DFT results

| Crystal | Space group | Case | Functional | Remark | Result | experimental value |
|---|---|---|---|---|---|---|
| C3Si5 | R3m | - | r²SCAN | - | DOS within ~0.2 eV of EF 0.152 states/eV per atom | - |
| cubic perovskite BaBiO3 | - | R32 starting configuration | GGA-PBEsol | - | DOS within ~0.2 eV of EF 0.162 states/eV per atom; relative energy vs. the Fm-3m polymorph 0.54 meV/atom | - |
| Cu3Al5 | Pmm2 | -0.75% uniaxial strain along [001] | GGA-PBE | - | DOS within ~0.2 eV of EF 0.335 states/eV per atom; longitudinal stress in uniaxial tension (+) or compression (−) -0.388 GPa | - |
| MnCoPdNi | Pmmm, No. 47 | (001) biaxial strain, ε = -1% | DFT-LDA | - | DOS within ~0.2 eV of EF 1.457 states/eV per atom; spin polarization P close to the Fermi level 8.33 %; maximum local spin moment 2.809 μ_B | - |
| LaIrGe3 | I4mm, No. 107 | in the LaIrSi3 lattice | GGA-PBE | - | DOS within ~0.2 eV of EF 0.286 states/eV per atom; isotropically averaged Drude plasma energy 4.035 eV; Drude ħω_p (ab-plane component) 3.900 eV; ωp ∥ c 4.292 eV; ρ0λ averaged over transport directions 19.33 10⁻¹⁶ Ω m²; in-plane ρλ product 21.28 10⁻¹⁶ Ω m² | - |
| Pt2Cu3 | R-3m, No. 166 | +2% equibiaxial strain in (11-20), other strain components zero | GGA-PBE | - | DOS within ~0.2 eV of EF 0.506 states/eV per atom; strain energy Es 10.84 meV/atom | - |
| Hf4CN3 | Cmmm, No. 65 | - | r²SCAN | - | DOS within ~0.2 eV of EF 0.234 states/eV per atom | - |
| FeMnB | Fmmm, No. 69 | - | DFT-LDA | - | DOS within ~0.2 eV of EF 1.357 states/eV per atom; spin polarization P close to the Fermi level 34.65 %; maximum local spin moment 0.911 μ_B | - |
| Pt3PdGe2Si2 | Pm, No. 6 | uniaxial strain ε = -0.8% along [100] | GGA-PBEsol | - | DOS within ~0.2 eV of EF 0.245 states/eV per atom; strain energy Es 0.494 meV/atom; longitudinal stress in uniaxial tension (+) or compression (−) -1.326 GPa | - |
| Cu | - | - | DFT-LDA | - | DOS within ~0.2 eV of EF 0.277 states/eV per atom; average vF 11.54 10⁵ m/s; polycrystalline shear modulus in the Voigt-Reuss-Hill approximation 71.07 GPa; E_VRH 190.7 GPa; elastic tensor component C11 249.5 GPa; elastic tensor component C12 177.1 GPa | shear modulus = 48.3 GPa (fcc), Young's modulus = 120 GPa (293 K, soft), C11 = 168 GPa (fcc, single crystal), C12 = 121 GPa (fcc, single crystal, 298 K) |
| Li4Na2HgPb | P4/mmm, No. 123 | - | BLYP | - | DOS within ~0.2 eV of EF 0.443 states/eV per atom; polycrystalline shear modulus in the Voigt-Reuss-Hill approximation 10.03 GPa; E_VRH 26.33 GPa; elastic tensor component C11 50.50 GPa; elastic tensor component C12 0.56 GPa; elastic tensor component C13 17.25 GPa | - |
| FeMn2CSn | P4/mmm | at 4 GPa | GGA-PBEsol | - | DOS within ~0.2 eV of EF 0.928 states/eV per atom; spin polarization P close to the Fermi level -13.40 %; maximum local spin moment 1.169 μ_B | - |
| VSn2S3Se3 | P3m1, No. 156 | -3.6% uniaxial deformation along [1-100], cell otherwise fixed | PBE+D3(BJ) | - | DOS within ~0.2 eV of EF 0.210 states/eV per atom; spin polarization P close to the Fermi level 66.23 %; maximum local spin moment 1.197 μ_B; strain energy Es 11.29 meV/atom; longitudinal stress in uniaxial tension (+) or compression (−) -4.680 GPa | - |
| ZnBiF6 | R-3 | - | GGA-PBE | - | DOS within ~0.2 eV of EF 0.270 states/eV per atom | - |
| Zr2MoRh3 | R-3m, No. 166 | - | r²SCAN | - | DOS within ~0.2 eV of EF 0.847 states/eV per atom | - |
| BaPt5 | P6/mmm, No. 191 | (0001) biaxial strain, ε = -1% | GGA-PBE | - | DOS within ~0.2 eV of EF 0.660 states/eV per atom; strain energy Es 2.868 meV/atom; average in-plane stress (tensile positive) -2.153 GPa | - |
| Ti2PdZn | P4/mmm, No. 123 | (001) biaxial strain, ε = -3% | GGA-PBEsol | - | DOS within ~0.2 eV of EF 1.085 states/eV per atom; average vF 2.382 10⁵ m/s; strain energy Es 8.695 meV/atom; average in-plane stress (tensile positive) -2.727 GPa | - |
| HfVO4 | Cmmm | - | GGA-PBEsol | - | DOS within ~0.2 eV of EF 0.583 states/eV per atom; spin polarization P close to the Fermi level 99.99 %; maximum local spin moment 1.017 μ_B | - |
| CaIn2Si2 | P4mm | +3% biaxial strain in the (001) plane | PBE+D3 | - | DOS within ~0.2 eV of EF 0.238 states/eV per atom; strain energy Es 13.78 meV/atom; average in-plane stress (tensile positive) 2.512 GPa | - |
| LiRuGa2 | Fm-3m, No. 225 | - | r²SCAN | - | DOS within ~0.2 eV of EF 0.407 states/eV per atom; average vF 7.250 10⁵ m/s | - |
| W2Ta | Fmmm, No. 69 | in the W2Mo lattice | rev-vdW-DF2 | - | DOS within ~0.2 eV of EF 0.422 states/eV per atom; average vF 8.315 10⁵ m/s | - |
| Ta3W2C5 | I4/mmm, No. 139 | - | r²SCAN | - | DOS within ~0.2 eV of EF 0.329 states/eV per atom | - |
| FeB-type HfSi | - | uniaxial strain ε = +1% along [100] | GGA-PBEsol | - | DOS within ~0.2 eV of EF 0.231 states/eV per atom; strain energy Es 0.937 meV/atom; longitudinal stress in uniaxial tension (+) or compression (−) 1.823 GPa | - |
| Ba2Bi2Te5 | P-3m1, No. 164 | in the Pb2Bi2Te5 lattice | r2SCAN+rVV10 | - | DOS within ~0.2 eV of EF 1.056 states/eV per atom | - |
| AuSn | Pnma | - | GGA-PBE | - | DOS within ~0.2 eV of EF 0.411 states/eV per atom | - |
| TaTi3Si4 | Pmmm | - | DFT-LDA | - | DOS within ~0.2 eV of EF 0.563 states/eV per atom | - |
| IrCo2Si6 | P-3m1, No. 164 | - | GGA-PBEsol | - | DOS within ~0.2 eV of EF 0.311 states/eV per atom | - |
| PtPdVSi | Pmc21, No. 26 | - | LAK | - | DOS within ~0.2 eV of EF 0.440 states/eV per atom; spin polarization P close to the Fermi level -4.75 %; maximum local spin moment 1.979 μ_B | - |
| CsCl-type MgSc | - | uniaxial strain ε = +0.8% along [110] | r²SCAN | - | DOS within ~0.2 eV of EF 1.069 states/eV per atom; average vF 3.685 10⁵ m/s; strain energy Es 0.317 meV/atom; longitudinal stress in uniaxial tension (+) or compression (−) 0.622 GPa | - |
| Pd5NiGe3 | Amm2, No. 38 | (001) biaxial strain, ε = -0.8% | TPSS | - | DOS within ~0.2 eV of EF 0.236 states/eV per atom; strain energy Es 1.090 meV/atom; average in-plane stress (tensile positive) -1.487 GPa | - |
| LiRhSc2 | Fm-3m, No. 225 | - | WC | - | DOS within ~0.2 eV of EF 0.634 states/eV per atom; average vF 3.986 10⁵ m/s | - |
| CsBiO3 | Pm-3m | -2.4% uniaxial strain along [001], other dimensions held | DFT-LDA | doubtful | DOS within ~0.2 eV of EF 0.642 states/eV per atom | - |